Crystal	Symmetry	Case	Theory	Remark	Result	experimental value
FeSc8V7O32	P1	-	DFT-r2SCAN	the magnetic order is undecided	largest atom-resolved magnetic moment 2.10 μ_B; saturation magnetization 0.07 T; energy of the lowest non-ferromagnetic order relative to the ferromagnetic state -1 meV per magnetic atom	-
Sc3MoN4	P2/c	point defect Ni_i	DFT-r2SCAN	-	effective volume of one added nickel atom 19.1 Å³; difference in total cell magnetic moment (with minus without one interstitial Ni atom) 0.00 μ_B	-
TmPaO4	P4/mmm	-	DFT-r2SCAN	-	ρ 10.26 g/cm^3; energy above the convex hull of competing phases -146 meV atom⁻¹	-
SmInO3	Pnma	-	DFT-r2SCAN	4f moments left out	magnetic moment 0.00 μ_B/atom	-
Ta3NbV4O20	Pm	-	G0W0 with spin-orbit coupling	-	calculated band gap 3.83 eV	-
Mg2NbN3	C2/c	-	DFT-r2SCAN	-	ρ 4.14 g/cm^3; energy above the convex hull of competing phases -165 meV atom⁻¹; atomisation energy per atom 5.28 eV/atom	-
V3B2	P4/mbm	point defect O_i	DFT-PBEsol	-	single-atom oxygen binding energy in the host 1.80 eV; effective volume of one added oxygen atom 6.6 Å³; difference in total cell magnetic moment (with minus without one interstitial O atom) 0.00 μ_B	-
tetradymite Bi2Te2S	-	-	optB86b-vdW	-	magnetic moment 0.00 μ_B/atom	-
Ag4Sn3Se8	R-3m	point defect V_Ag^{×}, Ag-rich	r2SCAN+rVV10	-	E_form -0.17 eV	-
Mg4ZnSe5 (001)	P21	-	DFT-r2SCAN	-	E_surf 0.47 J/m^2	-
Sc3ZnGa2 (010)	Cmcm	-	DFT-r2SCAN	-	work function Φ 3.03 eV	-
Hg2BeTe3	Cmc21	-	the study of doping limits (r2SCAN+rVV10, against HSE06's band edges)	-	n-type doping limit below the conduction band minimum 0.33 eV; p-type pinning level E_pin − E_VBM -0.54 eV	-
W7Mo	P4/mmm	-	DFT-r2SCAN	-	ρ 18.08 g/cm^3; energy above the convex hull of competing phases 1 meV atom⁻¹; atomisation energy per atom 7.68 eV/atom; DOS at EF 0.43 per eV per atom	-
HfTaC2 (10-14)	R-3m	-	RPBE	on (10−14), with the saddle 0.02 eV below the gas	activation barrier Ea for dissociating gaseous H2O on the surface, calculated with the RPBE functional 0.00 eV	-
chalcopyrite AgInS2	I-42d	-	DFT-HSE06	-	calculated band gap 1.52 eV	band gap 1.87 eV (chalcopyrite, 300 K)
In4GeS4	Pa-3	point defect O_Ge	r2SCAN, against HSE06's band edges	-	acceptor level above the VBM 1.94 eV; deepest defect energy level (above the VBM or below the CBM, whichever is closer) 0.99 eV; defect-related photoluminescence (PL) peak energy 0.84 eV; classical carrier capture barrier ΔEb 0.96 eV	-
InGa2As3	Cc	point defect Zn_Ga	the study of a defect (r2SCAN+rVV10, against HSE06's band edges)	-	defect formation energy at mid-gap under the most favorable growth conditions -0.03 eV	-
EuZn2Sb2	P-3m1	(10-12) surface	DFT-r2SCAN	-	r2SCAN molecular adsorption energy of NH3 -0.93 eV	-
Ga2SiSe	I-42d	-	the study of doping limits (r2SCAN+rVV10, against HSE06's band edges)	-	p-type pinning level E_pin − E_VBM 0.32 eV; n-type doping limit below the conduction band minimum 0.51 eV	-
NdSc3Zr4O14	R-3m	-	DFT-r2SCAN	-	volume 12.6 A^3/atom	-
Hf35Cu	P-6m2	no spin	DFT-r2SCAN	-	E_form 0.02 eV/atom	-
YFe3Al2	Cmmm	-	DFT-r2SCAN	-	E_form -0.24 eV/atom	-
ScAlCO	R-3m	-	the study of doping limits (r2SCAN+rVV10, against HSE06's band edges)	-	n-type doping limit below the conduction band minimum -0.339 eV; p-type pinning level E_pin − E_VBM 0.04 eV	-
Sm2GaGe (10-1)	P21/m	-	RPBE	on (10−1), C next to Ga and Sm, O to Sm	activation barrier Ea for CO2(ads) dissociation calculated with the RPBE functional 0.86 eV; transition-state energy ETS for dissociative adsorption of CO2 with the RPBE functional -0.76 eV	-
V2AlB6	P6/mmm	-	r2SCAN, with faces that a learned potential relaxed and DFT didn't	-	5 nm particle formation energy from slabs optimized with a machine learning potential rather than DFT -0.343 eV/atom	-
HfRhSn (11-22)	P-62c	-	RPBE	-	hydrogen adsorption energy calculated with the RPBE functional -0.64 eV; adsorption energy of CO calculated with the RPBE functional -1.438 eV; H adsorption energy minus CO adsorption energy (RPBE) 0.79 eV	-
ScFe6Sn6 (10-10)	P6/mmm	-	DFT-r2SCAN	on the ScFe2Sn2 side of (10−10), C next to Fe and Sc, O to Fe, Sc and Sn	r2SCAN energy of CO2 fragments coadsorbed on neighboring sites -2.00 eV	-
Zr2SnN (20-21)	P63/mmc	-	DFT-r2SCAN	-	E_surf 1.39 J/m^2	-
TiMoC2	R-3m	sulfur dissolved at low concentration	DFT-r2SCAN	-	enthalpy of solution of S substituting for C -0.36 eV; heat of solution of sulfur on the carbon sublattice at the solubility limit 1.56 eV; S_C defect relaxation volume ΔV_rel 11.7 Å³	-
NdCoH6	R-3m	-	r2SCAN+rVV10	-	energy of the next band above the CBM at the same k-point, relative to the CBM 2.83 eV; closest approach in energy of the top valence band to the next lower band around the VBM 0.00 eV; smallest principal effective mass of holes 6.88 m_0; highest hole effective mass in any crystal direction 7.18 m_0; abs(Ev↑ − Ev↓) 0.00 eV; energy separation between the highest and second-highest valence bands at the VBM k-point 0.37 eV	-
La5Ru3Ga2 (310)	I213	-	DFT-r2SCAN	-	E_surf 1.05 J/m^2	-
MgCd3O4	P-43m	-	DFT-r2SCAN	-	ρ 5.85 g/cm^3; energy above the convex hull of competing phases 111 meV atom⁻¹	-